Simulation summary

When the third intermediate in the aqueous cleavage of the B-N bond of B(NH2)(OH)-NHB(NH2)2 (a cluster model of boron nitride) by water (3 further explicit waters, in pure water, associative path; at this point: adduct) is calculated with ωB97M-V/SMD//B3LYP-D4, the Wiberg bond order (WBO) of the boron–nitrogen bond to the leaving group is 0.62, the IAO partial charge of the central B is 0.86 e and the net atomic charge of the leaving N from IAO population analysis is -0.72 e. When the fourth transition state in the aqueous cleavage of the B-N bond of B(NH2)2-NHB(NH2)2 (a cluster model of boron nitride) by HF2⁻ (3 further explicit waters, etchant at 1 mol/L, associative path; at this point: B-N breaks) is calculated with ωB97M-V/SMD//B3LYP-D4, the Wiberg bond order (WBO) of the boron–nitrogen bond to the leaving group is 0.22, the IAO partial charge of the central B is 0.88 e and the net atomic charge of the leaving N from IAO population analysis is -0.80 e.